DFT results

Crystal & Functional & Result \\
\hline
Ti(N(CH3)2)Cp adsorbed on Al-terminated γ-TiAl(110) & rev-vdW-DF2 & shortest bond from adsorbate Ti to surface Ti 2.82 Å; shortest Ti–Al bond length between adsorbate and surface 2.84 Å; shortest N–Al bond length between adsorbate and surface 1.97 Å; Ti–N bond length in the adsorbate 2.19 Å; C–N bond length in the adsorbate 1.47 Å; d_max(Ti-C) within the adsorbate 2.43 Å \\
Ti(CH3)2Cl2 adsorbed on Al-terminated Al3Ti(110) & rev-vdW-DF2 & shortest bond from adsorbate Ti to surface Ti 2.71 Å; shortest Ti–Al bond length between adsorbate and surface 2.75 Å; shortest C–Al bond length between adsorbate and surface 2.14 Å; shortest Cl–Al bond length between adsorbate and surface 2.38 Å; Ti–C bond length in the adsorbate 2.35 Å; Ti–Cl bond length in the adsorbate 2.45 Å \\